First-principles data

| Formula | System | Theory | Remark | Defect-induced initial-state O 1s CLS of a single atom at 2.5 Å from the centre of the defect [eV] | Defect-induced initial-state O 1s CLS of a single atom at 2.6 Å from the centre of the defect [eV] | Defect-induced initial-state O 1s CLS of a single atom at 3.0 Å from the centre of the defect [eV] | Defect-induced initial-state Si 2p CLS of a single atom at 3.0 Å from the centre of the defect [eV] | Defect-induced initial-state O 1s CLS of a single atom at 3.1 Å from the centre of the defect [eV] | Defect-induced initial-state Si 2p CLS of a single atom at 3.3 Å from the centre of the defect [eV] |
|---|---|---|---|---|---|---|---|---|---|
| SiO2/Si(110) stack | O vacancy (charge 0; 4.7 Å into the amorphous SiO2 from the interface; nearest its centre are Si at 1.1 Å, Si at 1.4 Å and O at 2.1 Å) in a stack | PBEsol on HSE06 geometries | atoms' shifts narrowly missed their lab check; one small model of the interface | -0.03 | -0.05 | 0.06 | -0.02 | 0.00 | -0.02 |